Simulation summary

HgZnSeTe (space group #160); Stillinger-Weber (force field); Hill shear modulus 20.70 GPa; isotropic Young's modulus in the Voigt–Reuss–Hill (VRH) scheme 54.99 GPa; C11 79.59 GPa; C12 38.74 GPa; C13 38.34 GPa; C33 92.08 GPa
PtSi (space group #216), at 12 GPa; PET-OMat-S (machine-learned potential) (remark: without LO-TO splitting); ω_max(Γ) 406 cm⁻¹
CaZn5O6 (space group #157); rigid-ion Morse (force field); B_0 133 GPa
K2Sn2O3 (space group I213); HSE06@PBE; theoretical minimum direct energy gap 1.817 eV
ordered InSb0.75As0.25 (space group #156); SevenNet-l3i5 (machine-learned potential); volume per atom 34.7 Å^3/atom
PbY2Ta2O9 (space group #139), at 4 GPa; MACE-MPA-0 (machine-learned potential); volume per atom 13.5 Å^3/atom
LaIn2N3 (space group #164), lattice fixed to that of LaSc2N3; HSE06; theoretical bandgap 1.45 eV
MgAl2SnO6 (space group R32); r²SCAN; lattice parameter along the a axis 5.089 Å; c-axis length 12.74 Å; ρ 5.110 g/cm3; average nearest-neighbor distance ⟨d_NN⟩ 1.907 Å; distance from aluminum to the closest atom in its first coordination shell 1.861 Å; maximum first-shell bond length around aluminum 1.941 Å
ordered GaP0.875As0.125 (space group #216), biaxially strained by +2.25% in the (111) plane, cell otherwise fixed; GGA-PBE; average nearest-neighbor distance ⟨d_NN⟩ 2.410 Å; distance from gallium to the closest atom in its first coordination shell 2.397 Å; maximum first-shell bond length around gallium 2.484 Å
YScSi2O7 (space group #5), ε_biax = +2.4% in the (001) plane; PET-MAD-S 1.6 (machine-learned potential); elastic strain energy 9.540 meV atom⁻¹; average in-plane stress (σ_xx + σ_yy)/2 (tensile > 0) 5.143 GPa
Sc2Ge2Se2S3 (space group #156), ε_biax = -1% in the (0001) plane; rVV10; elastic strain energy 1.776 meV atom⁻¹; average in-plane stress (σ_xx + σ_yy)/2 (tensile > 0) -1.223 GPa
Sn4Ge4Se7Te (space group #6), uniaxial strain ∥ [100]: +3%, transverse dimensions constant; rVV10; average nearest-neighbor distance ⟨d_NN⟩ 2.719 Å; distance from tellurium to the closest atom in its first coordination shell 2.826 Å; maximum first-shell bond length around tellurium 3.526 Å
TiMoCN (space group #156); GGA-PBEsol; mean density of states in a window of roughly ±0.2 eV centred on E_F 0.882 states/eV per atom; ⟨v_F⟩ 2.610 10⁵ m/s
Bi2SSeTe, sheet; GLLB-SC; theoretical minimum direct energy gap 2.363 eV
wurtzite InP (space group #186), ε_[0001] = +3%, uniaxial; Vashishta (force field); frequency of the lowest Γ-point optical mode (negative values denote imaginary frequencies) 75.58 cm⁻¹
Ge2Bi2Te5 (space group #8), biaxially strained by -2.4% in the (001) plane, cell otherwise fixed; GGA-PBEsol; average nearest-neighbor distance ⟨d_NN⟩ 2.859 Å; distance from germanium to the closest atom in its first coordination shell 2.743 Å; maximum first-shell bond length around germanium 3.213 Å